Calculated properties

DD-r²SCANH with spin-orbit coupling predicts that tetragonal ZnGeTeO$_{6}$ (#102) has a smallest vertical gap relative to the band gap E$_{g}$, both from DD-r2SCANH of 0.00 eV. r2SCAN meta-GGA gives rhombohedral magnesium zirconate (#148) an E$_{form}$ of -3.4 eV per atom. r²SCAN (on a learned potential's structures, which DFT didn't relax again where its forces were small, with any size correction from that potential's own relaxations) predicts that tetragonal Hf$_{3}$SiO$_{8}$ (#121) has a 3D migration barrier of interstitial H of 1.117 eV. r²SCAN+U gives KV4O9 (Pc) a volume expansion upon Li insertion of 6.7 %, a V$_{avg}$ for Li intercalation of 3.30 V, an E$_{hull}$ of the Li-filled phase (that phase excluded from the hull) of 24 meV atom⁻¹ and a mean binding energy of lithium atoms in the host's interstices of 3.30 eV. r2SCAN meta-GGA predicts that La7YNb24O72 (Cm) has a mean atomic volume of 14 Å³/atom. DFT-LDA predicts that the (21$\bar{3}$0) surface plane of C40 niobium disilicide has a surface energy per unit area of 2.5 J/m². r2SCAN meta-GGA predicts that tetragonal Zr$_{2}$Ru$_{5}$SiB$_{2}$ (#127) has a bulk modulus B of 261 GPa. r2SCAN meta-GGA predicts that orthorhombic Zr$_{2}$CoNi (#38) has a maximum local magnetic moment of 0.91 Bohr magnetons, a magnetization of 0.00 T, a spin polarization ratio at the Fermi energy (absolute value) of 0.00 % and a magnetic energy difference ΔE = E$_{other}$ − E$_{FM}$ (lowest-energy other order) of -10 meV per magnetic atom. HSE06 with spin-orbit coupling where it matters, averaged at 300 K, over all directions gives tetragonal In$_{2}$SnTe$_{4}$ (#82) a HSE06 mean hole effective mass m$_{h}$* of 0.53 m_e. r2SCAN meta-GGA predicts that the (1 1 0) surface plane of chalcopyrite BeSnAs$_{2}$ (remark: on (110), S next to Sn, H to As) has a dissociative chemisorption energy of H$_{2}$S with neighbouring fragments, using the run's exchange-correlation functional of -1.44 eV. r2SCAN meta-GGA gives β-barium hexafluorozirconate a D$_{calc}$ of 4.74 g cm⁻³, an energy above the lowest-energy combination of other phases of 9 meV atom⁻¹ and an E$_{coh}$ per atom of 5.79 eV per atom. r2SCAN meta-GGA predicts that a dilute S solute in Hf2BN (Cmcm) has an E$_{sol}$(S_N) of -1.27 eV, a solution energy of S on the N site at saturation of 2.24 eV and a relaxation volume of S on the N site of 11.7 Å3. HSE06 hybrid DFT predicts that monoclinic Bi$_{5}$CuS$_{8}$ (#5) has a computed E$_{g}$ of 0.8 eV. r2SCAN meta-GGA gives TlCa2Pb2Te5 (I4/mmm) a D$_{calc}$ of 6.57 g cm⁻³, an energy above the lowest-energy combination of other phases of 30 meV atom⁻¹, an E$_{coh}$ per atom of 3.32 eV per atom and a density of states at the Fermi level of 0.28 per eV per atom. r2SCAN meta-GGA gives Ne in an interstitial position in monoclinic Co$_{8}$Ni$_{3}$ (#12) (remark: with the framework broken) an E$_{bind}$ (single Ne interstitial) of -7.63 eV. HSE06 hybrid DFT gives monoclinic Li$_{2}$ThTe$_{3}$ (#12) a computed E$_{g}$^dir of 1.85 eV and a computed energy gap including spin-orbit interaction of 1.68 eV.